| Compound | Case | Method | Result |
|---|---|---|---|
| Ru(CH2CHCH2)(cod) adsorbed on Ru(0001) | cod: 1,5-cyclooctadiene | rev-vdW-DF2 | intramolecular C–H bond length of the adsorbed species 1.18 Å |
| CH3F(ads) on Ir(111) | - | rev-vdW-DF2 | intramolecular C–H bond length of the adsorbed species 1.10 Å; intramolecular C–F bond length of the adsorbed species 1.41 Å |